Calculated properties

With r²SCAN, we obtain for monoclinic B5 Nd2 in C2/c (remark: metallic, and in good metals electrons carry most of the heat) a bulk modulus divided by modulus of rigidity of 1.57, a compressional wave velocity of 6.10 km/s, a sound velocity vT (shear mode) of 3.58 km/s, an average speed of sound of 3.97 km/s, a Debye temperature TD of 495 K and a lower limit of lattice thermal conductivity of 1.3 W m-1 K-1.